formula & symmetry & system & functional & remark & DOS within ~0.2 eV of E_F [states/eV per atom] \\
\hline
TiNi4Cu & F-43m & on the lattice of ScNi4Cu & HISS & doubtful & 0.398 \\